First-principles data

Compound; Case; Functional; Mean bond length from Ru to the ligand's carbonyl O [Å]; d_avg(Ru–OH₂) [angstrom]; Count of donated hydrogen bonds to outer-sphere water; nHB accepted from outer-shell waters
monocation [Ru(C5H7O2)(H2O)4]⁺ in water solution; "octahedral, singlet, ligand bound by 2 carbonyl O; ligand, in any protonation state: acetylacetonate"; B3LYP-D4/C-PCM with 12 explicit outer waters; 2.040; 2.162; 7; 5